Simulation summary

* amorphous Si3N4 with 4.3 NH2 and 4.3 NH per nm², ethanol adsorbed, 1.16 nm² cell: ωB97M-V//r2SCAN+rVV10 (remark: not checked against measurements; one patch of a glass that a learned potential made; the slab has a lower form) molecular adsorption energy (negative if bound) -0.84 eV
* oxygen vacancy in amorphous indium–gallium–zinc oxide (In:Ga:Zn atomic ratio 5:1:6), E_F at CBM, ½O₂ as reference state, 162-atom structure no. 1: DD-PBE0 (remark: a learned potential made the glass; not checked against measurements; the highest saddle's energy is only estimated) E_f + E_m (lowest formation energy, long-range migration barrier), q = +2 3.19 eV
* Au6 cluster on W(110), lowest-energy 3D or upright configuration: r2SCAN+rVV10 shortest Au-Au bond length in the cluster 2.68 Å, nearest-neighbor distance to a surface W atom 2.66 Å, Σq_Bader over the cluster atoms -2.53 e, net spin magnetisation of the cluster by Hirshfeld partitioning 0.0 μB, cluster/support interaction energy with the isolated cluster kept at its adsorbed geometry (positive for attraction) 14.96 eV
* wet-etch step in which aqueous HF₂⁻ breaks the Si-N bond of the SiCN cluster model Si(CH₃)₃-NHSiH₃, associative attack at 1 molar etchant, with 3 more water molecules included explicitly: LC-ωPBE-D3(BJ)/SMD//B3LYP-D4 (remark: this method missed its lab check; the change with temperature is unreliable; ωB97M-V's Si-N barriers are far below those from measured etch rates) log₁₀(k_TST/s⁻¹) per bond (80 °C, [etchant] = 1 M) -0.3
* gaseous tfac⁺, singlet, rearranged, cation of: the neutral radical of the trifluoroacetylacetonato ligand: ωB97X-D3(BJ) energy of zero-point vibrations 2.396 eV
* gas-phase dissociative electron attachment e⁻ + HfH(NMe2)3 → Hf(NMe2)3⁻ + H: ωB97M-V//ωB97X-D3(BJ) (remark: not checked against measurements) thermodynamic threshold (T = 0 K) 3.52 eV
* subsurface interstitial N under the Si-terminated MnP-type RhSi(011) surface, axes b < a < c, 1.3 N atoms/nm², most stable site up to 2.15 Å deep: rev-vdW-DF2 smallest of the three nitrogen vibration frequencies in the rigid-lattice approximation 482 cm^-1, N vib. freq. (fixed host, 2nd highest of 3 modes) 567 cm^-1, highest of the three vibrational frequencies of N (host atoms fixed) 697 cm^-1
* amorphous In-Ga-Zn oxide (In:Ga:Zn = 3:1:1), H atom (neighbours Zn at 1.62 Å (which has 3 O), In at 2.00 Å (5 O); nearest O at 2.52 and 2.53 Å) at an O vacancy holding one H (charge -1; as H on metal; the missing O was bonded to 2 In and 1 Zn; nearest metals Ga at 1.1 Å, Zn at 1.8 Å, Zn at 2.0 Å, In at 3.3 Å and Zn at 3.4 Å): LAK on r2SCAN geometries (remark: such values missed their lab check, which had only other elements; a learned potential made the glass; it may ionize in a larger cell; metals trap two of the electrons, and in HSE06 such forms are almost never as stable as charge +1) quadrupolar coupling C_Q(²H) 0.057 MHz, asymmetry parameter of the nuclear quadrupole interaction 0.40
* gas-phase dissociation Nb(NtBu)H⁺ → Nb(NtBu)⁺ + H: ωB97M-V//ωB97X-D3(BJ) (remark: not checked against measurements) ΔE of dissociation at 0 K 2.64 eV
* a free-standing (112) film of 12 cation layers cut from tetragonal (P42/nmc) Hf0.5Zr0.5O2, indexed on a 3.6 × 3.6 × 5.2 Å cell, Hf and Zr in alternate planes, bare: r2SCAN+rVV10 (remark: the same calculation in HSE06 missed its lab check; it may have no barrier to the lower form; only metastable; the k-mesh can miss a band edge) mean bulk-based ionization potential (IP) of the top and bottom surfaces 7.26 eV
* aqueous [Fe(NH₃)₄(H₂O)₂]²⁺ ion, octahedral, S = 2: ωB97M-V/SMD//B3LYP-D4 with no outer waters (remark: a species may have a lower form) net atomic charge of iron from intrinsic atomic orbitals 1.39 e, average intrinsic atomic orbital (IAO) charge per ammonia ligand 0.12 e, average intrinsic atomic orbital (IAO) charge per coordinated water molecule 0.07 e, highest IAO charge on any H atom 0.427 e, spin population ρ_s(Fe) 3.78
* gas-phase dissociative electron attachment e⁻ + Al(vinyl)Cl2 → Al(vinyl)Cl + Cl⁻: CCSD(T)//ωB97X-D3(BJ) (remark: not checked against measurements) thermodynamic threshold (T = 0 K) 1.61 eV
* gas-phase reaction PH2(nPr) → PH3 + propene: CCSD(T)//PBE0-D3(BJ) (remark: not checked against measurements) single-step enthalpy barrier at 298 K 288.0 kJ/mol
* Si-I, C-H pair (C_{Si}–Hᵢ), charge 0, spin 1/2, about C3v symmetry, nucleus: H with 1 C at 1.12 Å, part of the defect, 2.14 Å from the atom with the most spin: PBEsol on HSE06 geometries isotropic ¹H HFCC a_iso -10.9 MHz, ¹H dipolar hyperfine coupling T (A∥ = a_iso + 2T) 12.7 MHz, site spin magnetisation (Voronoi-cell integration) 0.104 electrons
* single Na atom on free-standing ML 1H-WS₂ with one empty S column, relaxed adsorption geometry: r2SCAN+rVV10 Bader effective charge of Na, positive for electron loss 0.89 e, Hirshfeld atomic spin moment, Na 0.01 μB, total magnetisation 1 μB, r_min(Na–W) 3.30 Å
* amorphous SiO₂ with 4.1 OH/nm², band of the umbrella of CH3 bonded to C (one mode per cell) at the reacting site after the step O-H* + Si(nPr)(OMe)3 → O-Si(nPr)(OMe)2* + MeOH, lateral cell size 1.5 nm²: r2SCAN+rVV10 (remark: such values missed their lab check in r2SCAN+rVV10; one small patch, and a learned potential made the glass; the product may have lower forms) harmonic vibrational frequency 1396 cm^-1
* tetragonal (P42/nmc) Hf0.5Zr0.5O2 with Y on 6.25% of the cation sites and compensating vacancies on 1.56% of the O sites, clamped to the polar phase's (111) plane at -2% biaxial strain, in its own lowest orientation, one quasi-random Hf15Zr15Y2O63 cell: DFT-PBEsol (remark: the same calculation in r2SCAN+rVV10 missed its lab check; the tetragonal cell is distorted, and is tetragonal only on average) average clamped static dielectric constant 35.5, out-of-plane static permittivity at fixed strain, fourfold axis about 55° from the film normal 39.5, smallest principal value of ε_r^S (static) 21.1, ε_2^S (static, ε_1^S ≤ ε_2^S ≤ ε_3^S, principal values) 38.1, maximum principal value of the clamped static dielectric tensor (constant strain) 47.3
* Al–O bond cleavage in adsorbed AlO on Ru(0001), leaving Al* and O*: optB88-vdW//rev-vdW-DF2 (remark: this method puts whole depositions too far uphill) surface reaction energy ΔE, each adsorbate in its own cell -0.13 eV
* the reaction CHCHCHCCHO* → CCHCHCCHO* + H* on Ir(111): optB88-vdW//rev-vdW-DF2 (remark: not checked against measurements) surface reaction energy ΔE, each adsorbate in its own cell 0.08 eV
* bare Mo(110) slab, reaction Hf(NEtMe)4 → Hf(NEtMe)3* + NEtMe* (Hf(NEtMe)4 = tetrakis(ethylmethylamido)hafnium), lateral cell area: 1.12 nm²: r2SCAN+rVV10 (remark: an unconfirmed saddle; crowded by its periodic images) d_TS(Hf–N) of the bond cleaved in the reaction 2.81 Å, lower limit of the transition-state imaginary frequency 24 cm^-1
* tetragonal YAg₂ [I4/mmm], DFT-r2SCAN optimised crystal structure: PBEsol + Boltzmann transport with a constant mean free path (remark: the same calculation in r2SCAN missed its lab check) 1/(e·abs(mean R_H)) at 295 K 4.91 ×10²² cm⁻³, Hall mobility μ_H at 295 K per nanometer of mean free path 0.789 cm²/Vs
* interstitially incorporated Au in amorphous As₂Se₃, Fermi level in the centre of the gap: DFT-r2SCAN (remark: this method missed its lab check; a learned potential made the glass; no lower charge was tried; the guest binds to a flaw of the glass in some cells) stable charge state q -1 e
* cubic CoAl [Pm3̄m], B bound to the Co vacancy, B with 8 Al and 6 Co neighbors: PBEsol on rescaled r2SCAN geometries (remark: not checked against measurements; run without spin, though r2SCAN would give the crystal moments) interstitial B–vacancy binding energy without zero-point correction (positive = attractive) 1.34 eV, trapping energy of interstitial boron at the vacancy (positive if trapping is favourable, including r2SCAN zero-point energy) 1.43 eV
* alpha-GaN, F substitutional on N, spin-polarized, total moment 1 μB at charge state +1 and 0 μB at charge state 0: DFT-HSE06 (remark: one charge is never the lowest (negative U)) (0/+1) donor level above the valence band 2.48 eV, donor ionization energy (0/+1) 0.73 eV
* gas-phase abstraction Ru(C2H5)Cp(CO)2 + OH → Ru(CH3CH)Cp(CO)2 + H2O: PBE0-D3(BJ)//ωB97X-D3(BJ) (remark: the same calculation in ωB97M-V missed its lab check on transition metals' reaction enthalpies) ΔH_rxn at 298 K -89.8 kJ/mol
* AlN (wurtzite), Zn content 4.17% and Ta content 2.08% of cation sites, 0 GPa, Al₄₅Zn₂TaN₄₈ quasirandom supercell, single configuration, one polar domain: DFT-r2SCAN (remark: the same calculation in r2SCAN+rVV10 missed its lab check) piezoelectric tensor component d33 5.4 pm/V, piezoelectric tensor component d31 -2.2 pm/V, piezoelectric tensor component d15 -2.5 pm/V, d33,f piezo coefficient of a clamped thin film (c-axis direction) 4.13 pm/V
* a-In–Ga–Zn–O with cation ratio In:Ga:Zn = 4:2:3, O atom (bonded to 3 In and 1 Ga at 1.82 to 2.35 Å), defect-free quenched configuration #1: r2SCAN with semicore states (remark: such values missed their lab check; a learned potential made the glass) ¹⁷O quadrupolar coupling constant C_Q -2.70 MHz
* InGaZnO4 [P2/m], Pt on Ga's site, with its cations ordered, net spin 0 μB at charge +1 and 1 μB at charge 0: DD-r2SCAN (remark: a lower electronic state was found; such barriers missed their lab check, and real ones can be far lower) classical electron-capture energy barrier from the crossing of the configuration-coordinate curves, initial charge +1 0.32 eV, Marcus barrier height for electron trapping at the defect with charge +1 0.29 eV, classical hole capture barrier at charge 0 from the configuration coordinate diagram 0.08 eV, E_b (Marcus), hole capture, q = 0 0.07 eV
* rearranged, fluorinated (1̄11) surface of monoclinic ZrO₂ with fluorine on it, after exchange of 3.0 oxygen atoms per square nanometer for 2 F each, removal of one surface atom as ZrF4(g), lateral cell area of 1.33 nm²: HSE06//r2SCAN+rVV10 (remark: not checked against measurements; a rebuilt layer, which a real surface needn't reach; an upper bound) removal energy at the easiest site found, with any ligands taken from the surface 1.43 eV
* Heusler Cu2TiIn [Fm-3m], r2SCAN structure: HSE06 + Boltzmann transport with a constant mean free path (remark: the same calculation in r2SCAN missed its lab check) 1/(e·abs(mean R_H)) at 295 K 2.92 ×10²² cm⁻³, Hall mobility μ_H at 295 K per nanometer of mean free path 1.72 cm²/Vs
* a-Ru₂₀Al₈₀, simulated melt quench, clamped nuclei: r2SCAN + Kubo-Greenwood on PBEsol geometries (remark: this method missed its lab check on glasses; a learned potential made the glass) residual dc resistivity 224 uOhm cm
* zinc-blende GaAs [F-43m], interstitial Cu, charge +1: DFT-PBEsol (remark: rough, as an atom is too loosely held to be harmonic; rough, as it relaxed to another structure than r2SCAN's; that move may be an artifact of one k-point) Cu–As bond-stretching stiffness for each of the 4 As atoms closest to Cu 2.1 eV/Å², Cu–Ga bond-stretching stiffness for each of the 6 Ga atoms closest to Cu 0.7 eV/Å²